Compound; Space group; Theory; Remark; Formation energy per atom [eV atom⁻¹]
CdZnGeO₄; No. 10; LDA; doubtful: it includes the strain energy of another functional's geometry; -1.70